First-principles data

We ran r²SCAN on AuPtNi2Sc4 (space group #166) and found that its imaginary part of the dielectric constant due to interband transitions at 0.5 eV is 93, its imaginary part of the dielectric constant due to interband transitions at 0.75 eV is 25, its imaginary part of the dielectric constant due to interband transitions at 1 eV is 16, its imaginary part of the dielectric constant due to interband transitions at 1.25 eV is 9.1, its imaginary part of the dielectric constant due to interband transitions at 1.5 eV is 6.9 and its imaginary part of the dielectric constant due to interband transitions at 2 eV is 7.3.
When ZnPt3Hf2 (space group #99) is calculated with r²SCAN, the N_5d(EF) of Hf in states/(eV·Hf atom) is 0.41, the N_5d(EF) of Pt in states/(eV·Pt atom) is 0.12 and the N_3d(EF) of Zn in states/(eV·Zn atom) is 0.003.
When In2ZnAg2 (space group #15) is calculated with r²SCAN, the L* value is 92, the a* coordinate in CIELAB color space is 1, the color parameter b* is 0.00 and the CIELAB chroma C* is 1.
We ran r²SCAN on AuRhFe2 (space group #47) and found that its cell volume per atom is 14.2 Å³ per atom.
When CrSi (space group P213) is calculated with r²SCAN, the electric field gradient Vzz at Cr is -2.18 ×10²¹ V/m², the EFG asymmetry parameter η at the Cr site is 0.52, the absolute value of the nuclear quadrupole coupling constant of chromium is 7.91 MHz, the highest nuclear quadrupole resonance frequency of chromium is 4.13 MHz, the electric field gradient Vzz at Si is -3.46 ×10²¹ V/m² and the EFG asymmetry parameter η at the Si site is 0.35.
When Co2LaSiP (space group #107) is calculated with r²SCAN, the net magnetic moment μ is 0.31 μB per atom.
We ran r²SCAN on the 121Sb Mössbauer parameters of Zr5Si3Sb (space group #193) and found that its Sb Mössbauer isomer shift with respect to InSb is 0.77 mm/s, its Sb Mössbauer quadrupole coupling constant e²qQ is -12.02 mm/s, its electric field gradient Vzz at Sb is 27.4 ×10²¹ V/m² and its EFG asymmetry parameter η at the Sb site is 0.00.
We ran r²SCAN on Ir2Zr (space group #227) and found that its Bader partial charge averaged over Zr sites is 1.73 e and its Bader partial charge averaged over Ir sites is -0.87 e.
We ran r²SCAN on SrAg4As2 (space group R-3m) and found that its total solar absorptance of an opaque surface is 57 %, its visible light transmittance of a 10 nm film is 22 %, its spectral width of the hyperbolic regime is 0.00 eV and its average interband contribution to Im(ε) in the 800–2500 nm range is 6.9.
We ran r2SCAN+rVV10 on Ga2PtBa8 (space group #12) and found that its n(Ba 5p) per atom summed over filled states is 6.0, its occupied Ba 5p band center relative to the Fermi level is -14.40 eV, its n(Pt 5d) per atom summed over filled states is 9.5, its occupied Pt 5d band center relative to the Fermi level is -3.27 eV, its n(Ga 4s) per atom summed over filled states is 1.8 and its occupied Ga 4s band center relative to the Fermi level is -5.56 eV.
We ran r2SCAN+rVV10 on MgK2RbCl5 (space group #71) and found that its CBM effective mass is 0.46 m₀.
When Pd12AuSn3 (space group P4/mmm) is calculated with r²SCAN, the n(Pd 4d) per atom summed over filled states is 9.4, the occupied Pd 4d band center relative to the Fermi level is -2.59 eV, the n(Au 5d) per atom summed over filled states is 9.7, the occupied Au 5d band center relative to the Fermi level is -4.06 eV, the n(Sn 5s) per atom summed over filled states is 1.4 and the occupied Sn 5s band center relative to the Fermi level is -7.77 eV.
When MoO2Cl2 (space group #25) is calculated with r2SCAN with spin–orbit coupling, the valence-band spin splitting Δv is 19 meV and the CB spin splitting is 0.00 meV.
When Ni9S8 (space group C222) is calculated with r²SCAN, the shortest Ni–S distance is 2.15 Å.
We ran r2SCAN+rVV10 on AgTl3Cs4Br8 (space group #166) and found that its average Bader volume per Cs atom is 39.9 Å^3, its average Bader volume per Tl atom is 33.4 Å^3, its average Bader volume per Ag atom is 23.4 Å^3 and its average Bader volume per Br atom is 41.5 Å^3.
We ran r2SCAN+rVV10 on C2H5AgN2O5 (space group #4) and found that its enthalpy of formation is -0.55 eV/atom.